First-principles data

Calculations on FeTiTe (F-43m) (compare: mixture) with PBEsol against the same mixture yield a formation energy with respect to competing phases (PBEsol) of -63 meV per atom. Calculations on Heusler YPd2Sb (compare: mixture) with PBEsol against the same mixture yield a formation energy with respect to competing phases (PBEsol) of 84 meV per atom. With PBEsol against the same mixture, we obtain for F6 K4 Pb1 (R-3c) (compare: mixture) a formation energy with respect to competing phases (PBEsol) of 45 meV per atom. With PBEsol against the same mixture, we obtain for B4 Ru4 Sc1 (I41/acd) (compare: mixture) a formation energy with respect to competing phases (PBEsol) of 65 meV per atom. With PBEsol against the same mixture, we obtain for BaNiSn3 (I4mm) (compare: mixture) a formation energy with respect to competing phases (PBEsol) of -39 meV per atom. Calculations on Ba1 Cu8 Sc1 (R3m) (compare: mixture) with PBEsol against the same mixture yield a formation energy with respect to competing phases (PBEsol) of 105 meV per atom. With PBEsol against the same mixture, we obtain for KVO3·H2O (Pna21) (compare: mixture) a formation energy with respect to competing phases (PBEsol) of 22 meV per atom. With PBEsol against the same mixture relaxed again, we obtain for SrPr3Ni4 (P21/m) (compare: mixture) a formation energy with respect to competing phases (PBEsol) of 49 meV per atom.